LiTmO2 in Pnma | r2SCAN meta-GGA | ΔE$_{f}$ -3.27 eV/atom
La2RhCuGe2 in P-6m2 | r2SCAN meta-GGA | main component V$_{zz}$ of the EFG tensor at Cu 6.03 ×10²¹ V/m² | quadrupole asymmetry parameter for copper 0.00 | magnitude of the Cu quadrupole coupling constant 32.1 MHz | Cu NQR frequency ν$_{NQR}$ (highest line) 16.0 MHz